We ran HSE06 on interstitial H near the interface of amorphous La2O3 on amorphous SiO2 (3.5 Å into the amorphous SiO2 from interface 2, bonded to 1 O at charge +1, bonded to 1 Si at charge -1) (remark: one site in one model; not converged with the cell's size; its depth differs with its charge; this method missed its lab check) and found that its thermodynamic transition level ε(+1/-1) relative to the valence band maximum of amorphous La2O3 is 3.14 eV, its separation between the amorphous La2O3 conduction-band edge and the +1/-1 trap level, EC − Et is 1.58 eV, its thermodynamic transition level ε(+1/-1) relative to the valence band maximum of amorphous SiO2 is 5.34 eV and its separation between the amorphous SiO2 conduction-band edge and the +1/-1 trap level, EC − Et is 2.13 eV.